Simulation summary

* MnSrTeO₆ (P312, No. 149): r²SCAN magnetic moment 0.00 μB per atom
* CsK2YF6 (F-43m): r²SCAN volume per atom 20.5 Å^3/atom
* WTa₄B₄ (Immm, No. 71): GGA-PBE volume per atom 11.9 Å^3/atom
* Al₈La₃Sr (P4̄m2, No. 115): r²SCAN magnetic moment 0.00 μB per atom
* CoGeF₈ (P2₁/c, No. 14): r2SCAN+U (remark: the magnetic order is undecided) site magnetic moment (max.) 2.29 μ_B, magnetization 0.28 T, energy of the lowest non-ferromagnetic order relative to the ferromagnetic state 0.0 meV per magnetic atom
* MnCoLiO₄ (Imma, No. 74): GGA-PBE ρ_calc 4.62 g/cm^3, decomposition energy (negative if stable) -33 meV atom⁻¹, cohesive energy 4.93 eV atom⁻¹
* CdCs₂Cl₄ (Fd3̄m, No. 227): GGA-PBE magnetic moment 0.00 μB per atom
* Na₂GeWO₆ (P2₁/c, No. 14): r²SCAN magnetic moment 0.00 μB per atom
* AgYSe₂ (I4₁/amd, No. 141): an optimally tuned hybrid (PBE-based, with a spin-orbit correction) calculated optimally tuned hybrid-functional separation between the lowest direct gap and the fundamental gap 1.47 eV
* Mn₂Mg₅O₇ (I4/mmm, No. 139): r²SCAN ρ_calc 4.16 g/cm^3, decomposition energy (negative if stable) 32 meV atom⁻¹, cohesive energy 5.13 eV atom⁻¹
* HgMnS2 (I-42d): r2SCAN+rVV10 fit to orders spin-wave bandwidth from exchange constants fitted to magnetic orderings 44 meV, Weiss constant from a fit to ordered spin states -526 K, magnon velocity from energy mapping 18.4 km s⁻¹
* Re₂VO₉ (Cmc2₁, No. 36): r2SCAN+U+rVV10 formation energy per atom -1.90 eV atom⁻¹
* OsCa₂C (Immm, No. 71): r2SCAN+rVV10 ρ_calc 4.93 g/cm^3, cohesive energy 5.13 eV atom⁻¹, D(EF) 0.573 per eV per atom
* nadorite (PbSbO₂Cl): r2SCAN+U magnetic moment 0.00 μB per atom
* Pt₂PaY (Pmn2₁, No. 31): r²SCAN magnetic moment 0.00 μB per atom
* FeCrB₂O₆ (R3̄, No. 148): GGA-PBE magnetic moment 0.20 μB per atom
* Ag₂Li₄F₁₁ (P1, No. 1): r²SCAN volume per atom 11.9 Å^3/atom
* Sc₂YLaO₆ (Pmc2₁, No. 26): GGA-PBE magnetic moment 0.00 μB per atom
* WFeKO₅ (P321, No. 150): r2SCAN+U ρ_calc 5.21 g/cm^3, decomposition energy (negative if stable) 142 meV atom⁻¹
* InCuP₂Se₆ (P31c, No. 159): r2SCAN+rVV10 calculated bandgap energy 1.05 eV
* Lu2MnSe4 (Fd-3m): PBEsol+DMFT at 600 K share of the density of states projected onto magnetic ions at the poorer edge of that gap 0.0 %
* InHg₂AgSe₄ (I4̄2m, No. 121): r2SCAN+rVV10 calculated bandgap energy 0.00 eV
* Cr₂S₃ (P3̄1c, No. 163): r2SCAN+rVV10 (remark: the magnetic order is undecided) site magnetic moment (max.) 2.63 μ_B, magnetization 0.00 T, energy of the lowest non-ferromagnetic order relative to the ferromagnetic state -28 meV per magnetic atom [measured: Cr2S3 (β, R-3): ordered moment 1.36 μB (for Cr, 4.2 K, Cr II site)]
* ZnRh₂Gd (Fm3̄m, No. 225): GGA-PBE ρ_calc 10.40 g/cm^3, decomposition energy (negative if stable) 44 meV atom⁻¹, cohesive energy 4.64 eV atom⁻¹, D(EF) 0.53 per eV per atom
* TaLaN₃ (Pmmm, No. 47): r²SCAN ρ_calc 8.85 g/cm^3, decomposition energy (negative if stable) 223 meV atom⁻¹, cohesive energy 6.46 eV atom⁻¹, D(EF) 0.11 per eV per atom
* PaF₅ (I422, No. 97): r2SCAN+rVV10 magnetic moment 0.00 μB per atom
* MgCaLi₂C₄N₂ (Cm, No. 8), NSP calculation: r²SCAN volume per atom 11.7 Å^3/atom
* SrSbAs2 (C2/m): r²SCAN formation energy per atom -0.69 eV atom⁻¹
* MgMn₂B₂O₆ (P2₁2₁2, No. 18): r2SCAN+U formation energy per atom -2.55 eV atom⁻¹
* Ag₂SiS₃ (Cmc2₁, No. 36): r2SCANh calculated minimum direct band gap 2.84 eV, ρ_calc 4.41 g/cm^3, decomposition energy (negative if stable) 11 meV atom⁻¹ [measured: Ag2SiS3 (monoclinic, P21/c): density 4.3988 g/cm³ (calculated from X-ray cell)]
* RbBa2Nb3O10 (Amm2): r2SCAN, of the electrons alone refractive index (RI) 2.115, optical birefringence 0.218
* BiV₁₅ (Pm3̄m, No. 221): GGA-PBEsol volume per atom 13.6 Å^3/atom